Calculated properties

Q: What does r2SCAN+DMFT at 600 K, paramagnetic give for Mn2O(AsO4) (Pnnm) (double counting: following, kelvin: 600)?
A: The gap in the paramagnetic DMFT spectral function is 2.7 eV, the DMFT long-time local moment along one axis in the paramagnetic state, maximum over sites is 4.80 Bohr magnetons and the largest DMFT instantaneous on-site magnetic moment (z component) is 4.82 Bohr magnetons.

Task: estimate the r2SCAN+DMFT at 600 K with a fixed double counting, paramagnetic result for Ni6RuPt5 (Pmmm) (double counting: fixed, kelvin: 600).
Answer: gap in the paramagnetic DMFT spectral function 0.0 eV and DMFT quasiparticle mass enhancement m*/mb 1.47